Ir_Al in Al3Sc(111) (Al/Sc-terminated, site depth 2.5 Å); rev-vdW-DF2; height of Ir above the clean surface's top atoms -2.54 Å; displacement of Ir from the lattice site 0.08 Å; distance from Ir to the nearest Al 2.78 Å; distance from Ir to the nearest Sc 2.83 Å; Bader charge of Ir -2.90 e; largest displacement of a host atom 0.16 Å
Si-terminated CoSi2(111) with one Co atom 0.7 Å below the surface replaced by Ir; rev-vdW-DF2; height of Ir above the clean surface's top atoms -0.52 Å; displacement of Ir from the lattice site 0.17 Å; distance from Ir to the nearest Si 2.41 Å; Bader charge of Ir -1.88 e; largest displacement of a host atom 0.20 Å
Ir in place of one Si atom 3.1 Å below the Si-terminated C54-TiSi2(111) surface, axes a < b < c; rev-vdW-DF2 (remark: the clean surface is partly reconstructed); height of Ir above the clean surface's top atoms -3.04 Å; displacement of Ir from the lattice site 0.13 Å; distance from Ir to the nearest Si 2.51 Å; distance from Ir to the nearest Ti 2.63 Å; Bader charge of Ir -1.43 e; largest displacement of a host atom 0.21 Å
Ir in place of one Ni atom 0.5 Å below the Ni/Si-terminated NiSi(111) surface, axes b < a < c; rev-vdW-DF2; height of Ir above the clean surface's top atoms -0.40 Å; displacement of Ir from the lattice site 0.13 Å; distance from Ir to the nearest Si 2.34 Å; distance from Ir to the nearest Ni 2.69 Å; Bader charge of Ir -1.43 e; largest displacement of a host atom 0.12 Å
one Ir dopant at a first-layer W lattice site of the W(110) slab; rev-vdW-DF2; height of Ir above the clean surface's top atoms -0.08 Å; displacement of Ir from the lattice site 0.08 Å; distance from Ir to the nearest W 2.66 Å; Bader charge of Ir -1.10 e; largest displacement of a host atom 0.04 Å
Al-terminated RuAl(100) with one Ru atom 4.3 Å below the surface replaced by Ir; rev-vdW-DF2 (remark: run without spin, though it may be magnetic); height of Ir above the clean surface's top atoms -4.30 Å; displacement of Ir from the lattice site 0.01 Å; distance from Ir to the nearest Al 2.60 Å; distance from Ir to the nearest Ru 2.98 Å; Bader charge of Ir -2.43 e; largest displacement of a host atom 0.02 Å
Ir substituting for one Cu atom at a depth of 1.0 Å in Al-terminated θ-CuAl2(001); rev-vdW-DF2; height of Ir above the clean surface's top atoms -0.95 Å; displacement of Ir from the lattice site 0.03 Å; distance from Ir to the nearest Al 2.50 Å; distance from Ir to the nearest Cu 2.56 Å; Bader charge of Ir -3.98 e; largest displacement of a host atom 0.14 Å